Simulation summary

Q: What does PBEsol give for Ta_i in c-BP (charge +1) (remark: from a small supercell, whose images affect the defect strongly)?
A: The 4th to 6th shortest Ta–P interatomic distance is 2.50 Å and the Ta–P stretching force constant for the 4th to 6th nearest P atoms is 9.4 eV/Å².